Calculated properties

[r2SCAN] Ba2CaGe2N2 [P21/m]: net magnetic moment = 0.0 μB per atom
[r2SCAN] Cu₅Sn₂Te₇ [C2]: net magnetic moment = 0.0 μB per atom
[HSE06] Lu2CdS4 [Fd-3m]: net magnetic moment = 0.0 μB per atom
[r2SCAN+rVV10] HoAu₃Al₇ [R-3c] (remark: 4f moments left out): net magnetic moment = 0.0 μB per atom
[r2SCAN] LiAgGa [P-6m2]: net magnetic moment = 0.0 μB per atom
[r2SCAN] RuPt₃ [P4/nmm]: net magnetic moment = 0.0 μB per atom
[r2SCAN] LaY₂Ge₄ [Immm]: net magnetic moment = 0.0 μB per atom
[r2SCAN] Nb6AlSb [Pm-3] (remark: the magnetic order is undecided): net magnetic moment = 0.2 μB per atom
[r2SCAN] Ti₄NbC₄ [I4/m]: net magnetic moment = 0.0 μB per atom
[r2SCAN+rVV10] Al₂BiAs [P-4m2]: net magnetic moment = 0.0 μB per atom
[HSE06] ZnTa₂O₆ [P4₂/mnm]: net magnetic moment = 0.0 μB per atom
[HSE06+D3] SiS₂ [P2₁/c]: net magnetic moment = 0.0 μB per atom
[r2SCAN] Sr2YCu3O7 [Pmmm]: net magnetic moment = 0.0 μB per atom
[r2SCAN] In₂Ti₅N₃ [R-3m]: net magnetic moment = 0.0 μB per atom
[PBEsol] Dy₅Mg₂ [I4/mmm] (remark: 4f moments left out): net magnetic moment = 0.0 μB per atom
[r2SCAN] ScHf₅N₃ [C2/m]: net magnetic moment = 0.0 μB per atom
[LDA] Sr2SnBi2 [Cmc21]: net magnetic moment = 0.0 μB per atom
[r2SCAN+rVV10] ordered Sn₀.₈Ge₀.₂Te₀.₈Se₀.₂ [R3m]: net magnetic moment = 0.0 μB per atom
[r2SCAN+U] Fe₆GaTi₅O₁₈ [P1]: net magnetic moment = 0.5 μB per atom
[r2SCAN] ordered HfGe₁.₅Si₀.₅ [Pmma]: net magnetic moment = 0.0 μB per atom
[r2SCAN] FePd5 [Cmmm]: net magnetic moment = 0.9 μB per atom
[r2SCAN] Sc₂SiS [R-3m]: net magnetic moment = 0.0 μB per atom
[r2SCAN] NiZnAl₄ [P4/mcc]: net magnetic moment = 0.0 μB per atom
[r2SCAN] Tb₂RhIr [Fm-3m] (remark: 4f moments left out): net magnetic moment = 0.0 μB per atom
[r2SCAN] LiBeP [P4/nmm]: net magnetic moment = 0.0 μB per atom
[r2SCAN] PdSb3 [Im-3]: net magnetic moment = 0.0 μB per atom
[r2SCAN] Ta2CuGa3 [P63/mmc]: net magnetic moment = 0.0 μB per atom
[r2SCAN+rVV10] Ni6AlTe2 [I4mm] (remark: the magnetic order is undecided): net magnetic moment = 0.0 μB per atom
[r2SCANh] double perovskite Sr₂DyTaO₆ (remark: 4f moments left out): net magnetic moment = 0.0 μB per atom
[HSE06] HoCrO₄ [I4₁/amd] (remark: 4f moments left out): net magnetic moment = 0.0 μB per atom
[r2SCAN+rVV10] Pd₃Ge [I4/mcm]: net magnetic moment = 0.0 μB per atom
[r2SCAN] Ni₅Os₂ [C2/c]: net magnetic moment = 0.0 μB per atom